{"compound": "reaction Al(CH3CH(CH2)CH3)2(Me-amd)* → Al(CH3CH(CH2)CH3)(Me-amd)* + CH3CH(CH2)CH3* on Al-terminated RuAl(100)", "system": "Me-amd: N,N'-dimethylacetamidinate", "method": "RPBE//rev-vdW-DF2", "energy of the activated complex relative to the reactant in the gas phase [eV]": 0.72}
{"compound": "amorphous In-Ga-Zn-O (In:Ga:Zn = 2:3:1)", "system": "In atom (neighbours O at 2.09, 2.11, 2.12, 2.22 and 2.29 Å; nearest metal Ga at 3.13 Å; 5.04 Å from the defect) at an O vacancy holding one H (charge 0; as H on metal; the missing O was bonded to 1 In and 2 Ga; nearest metals Ga at 1.9 Å, In at 1.9 Å, Ga at 2.1 Å, Ga at 3.1 Å and Ga at 3.6 Å)", "method": "LAK on r2SCAN geometries", "remark": "not checked against measurements; a learned potential made the glass; the isotropic part lacks core polarization; this form is never the stable one in HSE06", "¹¹⁵In Fermi contact hyperfine coupling [MHz]": 40.4, "weakest principal hyperfine coupling to the indium-115 nucleus [MHz]": 38.7, "¹¹⁵In hyperfine interaction along the principal axis of second-strongest coupling [MHz]": 39.2, "A_max(¹¹⁵In) (hyperfine principal value of largest magnitude) [MHz]": 43.2}
{"compound": "AgAuCd2", "space_group": "Fm-3m", "system": "r2SCAN structure", "method": "r2SCAN + Boltzmann transport with a constant mean free path", "remark": "not checked against measurements; the lattice has imaginary phonons at 295 K in one or more functionals", "three-axis average of the transverse orbital MR at a field-mean free path product of 100 T nm [%]": 0.59, "three-axis average of the transverse orbital MR at a field-mean free path product of 1000 T nm [%]": 22, "orbital magnetoresistance with field parallel to current (average of three axes, B times mean free path = 100 T nm) [%]": 0.35, "orbital magnetoresistance with field parallel to current (average of three axes, B times mean free path = 1000 T nm) [%]": 12}
{"compound": "H-terminated Si(111) (one H per top Si atom) with 2.6 H per nm² replaced by Br", "system": "removal of one surface atom as SiBr(g), surface area of 1.15 nm² per cell", "method": "r2SCAN+rVV10", "remark": "not checked against measurements; an upper bound", "minimum removal energy over the sites sampled, any ligands coming from the surface [eV]": 6.42}
{"compound": "beta-Si3N4", "space_group": "P63/m", "system": "pair made of interstitial H and interstitial O, spin magnetic moments of 1 and 0 μB in charge states 0 and -1, respectively, metastable in charge state 0", "method": "HISS", "remark": "one charge is never the lowest (negative U); from an extrapolated curve; such barriers missed their lab check, and real ones can be far lower", "ΔE_b for hole capture, q = -1 (classical, from potential energy curves along the configuration coordinate) [eV]": 0.00}
{"compound": "unsupported 6-cation-layer (100) slab cleaved from ferroelectric o-ZrO2 (Pca21)", "system": "top and bottom surfaces each with 1 adsorbed H2O per 26 Å² cell, polar direction c", "method": "HSE06 on r2SCAN+rVV10 geometries", "remark": "not checked against measurements", "energy with respect to the bulk monoclinic (P21/c) phase and isolated H2O at 0 K [meV per cation]": 160.2, "parent-crystal ΔE vs. bulk monoclinic (P21/c) [meV per cation]": 62.7}
{"compound": "CdTe", "space_group": "F-43m", "system": "Br_Te at the (111) intrinsic stacking fault, in the q = +1 charge state", "method": "r2SCAN meta-GGA", "remark": "not checked against measurements", "dopant segregation energy at the site closest to the fault plane, taken from the side of the polar fault with the lower dopant energy, negative values meaning segregation is favored [eV]": -0.006, "minimum segregation energy over sites near the planar fault, for the side of the polar fault on which the defect has the lower energy, negative if bound to the fault [eV]": -0.009}
{"compound": "a single Ru adatom on Rh(110)", "method": "GGA-PBEsol", "remark": "functionals disagree on its spin", "exchange-reaction energy with a surface atom [eV]": -0.400}
{"compound": "amorphous Ga-Zn oxide (Ga:Zn = 5:1)", "system": "Ga atom (bonded to 4 O; 3.81 Å from the defect) at interstitial H (charge -1; as a hydroxyl; nearest metals Ga at 2.3 Å, Zn at 2.8 Å, Ga at 3.0 Å, Ga at 3.1 Å and Ga at 3.1 Å)", "method": "r2SCAN meta-GGA", "remark": "such values missed their lab check; a learned potential made the glass; metals trap two of the electrons, and in HSE06 such forms are almost never as stable as charge +1", "⁷¹Ga QCC (C_Q) [MHz]": 12.2, "quadrupolar asymmetry": 0.79}
{"compound": "gas-phase dissociative ionization e⁻ + MoMe → Mo⁺ + CH3 + 2 e⁻", "method": "CCSD(T)//ωB97X-D3(BJ)", "remark": "not checked against measurements", "thermodynamic threshold energy at 0 K [eV]": 9.12}
{"compound": "Al(CH3)2F* → Al(CH3)2* + F* step on the Al-terminated γ-TiAl(110) slab", "method": "optB88-vdW//rev-vdW-DF2", "remark": "this method puts whole depositions too far uphill", "surface reaction energy ΔE, each adsorbate in its own cell [eV]": 0.58}
{"compound": "SnClBr + Br⁺ dissociation channel of isolated SnClBr2⁺", "method": "ωB97M-V//ωB97X-D3(BJ)", "remark": "not checked against measurements", "energy of dissociation at 0 K [eV]": 4.65}